Simulation summary

HISS predicts that CBiO3 (space group R-3m) has a computed lowest direct band-gap energy E$_{dir}$ of 2.955 eV. HSE06 gives the (1 0 0) facet of In$_5$GaP$_6$ (space group C2) (18.5 Å thin film) a computed lowest direct band-gap energy E$_{dir}$ of 1.748 eV. r2SCAN gives the (1 1 0) facet of Sn$_2$Zr$_3$Se$_8$ (space group C2/m) (6.7 Å thin film) a computed lowest direct band-gap energy E$_{dir}$ of 0.993 eV. r2SCAN gives the (0 0 1) facet of Sr$_2$SnS$_3$ (space group C2/c) (11.9 Å thin film) a computed lowest direct band-gap energy E$_{dir}$ of 2.314 eV. HSE06 gives the (11-20) facet of PbCd$_2$STe$_2$ (space group P3m1) (11.7 Å thin film) a computed lowest direct band-gap energy E$_{dir}$ of 2.293 eV. GW (G₀W₀@r2SCAN) predicts that a sheet of BSe (space group Fmm2) (1 layer) has a computed lowest direct band-gap energy E$_{dir}$ of 5.218 eV. LDA gives the (0 1 0) facet of YS$_2$ (space group C2/m) (6.4 Å thin film) a computed lowest direct band-gap energy E$_{dir}$ of 1.498 eV. r2SCAN+SOC gives the (1 1 0) facet of Rb$_2$PdF$_3$Cl (space group Amm2) (8.9 Å thin film) a computed lowest direct band-gap energy E$_{dir}$ of 1.803 eV. LDA gives Sb$_2$STe$_2$ (space group R-3m) (remark: doubtful: the gap is so narrow that the bands may be crossed or inverted) a computed lowest direct band-gap energy E$_{dir}$ of 0.023 eV. HSE06 predicts that the (11-20) surface of LaTlSeTe (space group R3m) (11.2 Å film) has a computed lowest direct band-gap energy E$_{dir}$ of 2.039 eV. TASK predicts that the (010) surface of K2PdS2 (space group Cmc21) (22.9 Å film) has a computed lowest direct band-gap energy E$_{dir}$ of 1.038 eV. HSE06 predicts that the (1 0 0) facet of Rb$_2$GeClBr$_3$ (space group Immm) (7.8 Å thin film) has a computed lowest direct band-gap energy E$_{dir}$ of 2.312 eV.